VNi<sub>2</sub>Sn [P2<sub>1</sub>/m, no. 11] by r2SCAN meta-GGA → enthalpy of formation -0.12 eV atom⁻¹
TaMoIr<sub>2</sub>Co<sub>4</sub> [Cmmm, no. 65] by v2-sregTM → average DOS within approximately ±0.2 eV of the Fermi level 0.577 states/eV per atom, electron spin polarization in an energy window around E<sub>F</sub> 6.23 %, largest on-site spin moment 0.546 μ_B
YPd<sub>5</sub>Se [P4/mmm, no. 123], uniaxial [001] strain of -1.5% by HSE06 hybrid DFT → calculated E<sub>g</sub> 0.00 eV
PtNi<sub>2</sub>In<sub>4</sub> [R-3m, no. 166], +3% [0001] uniaxial strain, lateral dimensions fixed by r2SCAN meta-GGA → average DOS within approximately ±0.2 eV of the Fermi level 0.524 states/eV per atom, E(ε) − E(0) 5.997 meV per atom, σ (uniaxial, tension positive) 3.254 GPa
Pb4SnS3Se2 [I4/mmm], +2% uniaxial strain along [110] by r2SCAN meta-GGA → E(ε) − E(0) 4.040 meV per atom, σ (uniaxial, tension positive) 2.311 GPa
CoNi<sub>3</sub>Si<sub>8</sub> [Cmmm, no. 65], +2.25% biaxial (010) strain at constant perpendicular cell length by DFT-LDA → calculated E<sub>g</sub> 0.00 eV
MnIrO<sub>4</sub> [C2/m, no. 12] by HSE06+D3(BJ) (remark: doubtful) → largest on-site spin moment 3.296 μ_B
ordered CdS<sub>0.75</sub>Se<sub>0.25</sub> [P3m1, no. 156] by SevenNet-l3i5 (machine-learned potential) → cell volume per atom 27.1 Å^3/atom
Mo<sub>10</sub>B<sub>4</sub>AsP [I422, no. 97], uniaxial [100] strain of -2% by DFT-LDA → average DOS within approximately ±0.4 eV of the Fermi level 0.652 states/eV per atom
PdCu<sub>8</sub> [I4/mmm, no. 139], uniaxial [001] strain of +1.2% by GFN1-xTB (tight binding) → cell volume per atom 13.9 Å^3/atom
RuPtNi<sub>4</sub>Si<sub>6</sub> [Pmm2, no. 25] by WC → enthalpy of formation -0.55 eV atom⁻¹
Sc8Ge4O [R-3m], at 5 GPa by mTASK (remark: doubtful: the average over energy may be far from the value at the Fermi level itself, and can even change the other way) → average DOS within approximately ±0.4 eV of the Fermi level 0.743 states/eV per atom
Ti<sub>4</sub>O<sub>5</sub> [I4/m, no. 87], -1% equibiaxial strain in (001) by r2SCAN meta-GGA → cell volume per atom 9.9 Å^3/atom
YbIrIn<sub>5</sub> [P4/mmm, no. 123] by HSE06 hybrid DFT → average DOS within approximately ±0.2 eV of the Fermi level 0.245 states/eV per atom
Ag<sub>7</sub>Ni<sub>2</sub> [I4/mmm, no. 139], relaxed from Immm by DFT (PBEsol) (remark: doubtful) → electron spin polarization in an energy window around E<sub>F</sub> -44.60 %
Pb5SnS3Te3 [P3m1], +1.2% uniaxial strain along [0001] by r2SCAN meta-GGA → cell volume per atom 30.3 Å^3/atom
CoAuCu<sub>4</sub>Sn<sub>6</sub> [P-3m1, no. 164] by MACE-MPA-0 (machine-learned potential) → modulus of rigidity (Hill average) 26.78 GPa, modulus of elasticity (Hill average) 72.00 GPa, elastic constant C<sub>11</sub> 107.1 GPa, elastic constant C<sub>12</sub> 68.40 GPa, elastic constant C<sub>13</sub> 54.01 GPa, elastic constant C<sub>33</sub> 126.8 GPa
AgCoRhF<sub>6</sub> [P312, no. 149] by AM05+U → direction-averaged hole mass m<sub>h</sub> (harmonic mean) 3.977 m_e, largest on-site spin moment 2.790 μ_B
CuAs<sub>2</sub>PtO<sub>6</sub> [R3, no. 146] by DFT (PBEsol) → magnetic moment per atom 0.10 μ_B/atom
Hf<sub>2</sub>ZrSiS<sub>8</sub> [P-42m, no. 111] by HSE12s → calculated E<sub>g</sub> 1.56 eV
Co<sub>3</sub>Au<sub>3</sub>Sn<sub>2</sub> [Pm, no. 6], uniaxial [010] strain of +1% by r2SCAN meta-GGA → magnetic moment per atom 0.00 μ_B/atom
VS [Pnma], -2.4% biaxial strain in the (010) plane, other dimensions held by PBEsol+DMFT → largest lasting magnetic moment of any d shell in the paramagnetic regime 0.370 μ_B, instantaneous d-shell moment (maximum over sites) 1.868 μ_B, mass enhancement m*/m 1.460
IrNiCu<sub>9</sub>Al [P3m1, no. 156] by r2SCAN meta-GGA (remark: doubtful: it includes the strain energy of another functional's geometry) → enthalpy of formation 0.01 eV atom⁻¹
ordered LiGa<sub>1.5</sub>Al<sub>0.5</sub>In [Immm, no. 71] by DFT (PBEsol) → lowest zone-centre optic mode frequency (negative when imaginary) 23.56 cm-1